DFT results

[DFT-LDA] InScN2 (P3m1): electron effective mass = 0.22 m_e
[DFT-LDA] BaC2Cl2N2PbS2 (Pm), -1.6% uniaxial strain along [010]: electron effective mass = 0.81 m_e
[DFT (PBEsol)] Al3N7Sc4 (Immm), +2.4% biaxial strain in the (001) plane, other dimensions held: electron effective mass = 0.41 m_e
[PBE+D3(BJ)] Mo2S5Te3W2 (Cm), -1.5% biaxial strain in the (010) plane (remark: doubtful): electron effective mass = 0.59 m_e
[DFT (PBEsol)] Mo2NbReS8, 2D sheet, +1% biaxial strain in its plane: electron effective mass = 0.60 m_e
[r²SCAN+rVV10] GeMgO2 (P4/nmm): electron effective mass = 0.41 m_e
[DFT (PBEsol)] Ge3N8Si3 (R3): electron effective mass = 0.35 m_e
[DFT (PBEsol)] Ca3CdCl12Rb4 (Im-3m), +1.5% uniaxial strain along [001], other dimensions held: electron effective mass = 0.46 m_e
[TASK] CaCdAsI (Pmm2), on the lattice of CaMgAsI: electron effective mass = 0.27 m_e
[DFT (PBE)] AlInO3 (R32): electron effective mass = 0.25 m_e
[WC] Ag2Se4SiZn (P1): electron effective mass = 0.08 m_e
[MS2] otavite (cadmium(II) carbonate) (R-3c): electron effective mass = 0.56 m_e
[PBE+D3(BJ)] BiBr2CuI2 (P2/m): electron effective mass = 0.44 m_e
[DFT (r2SCAN)] Bi2O6RuTi (R3): electron effective mass = 0.32 m_e
[WC] Na2Si2O5 (disodium disilicate) (Ccc2): electron effective mass = 0.50 m_e
[MS2] CuIn2LiSe4 (I-4), -1.5% biaxial strain in the (001) plane, other dimensions held: electron effective mass = 0.12 m_e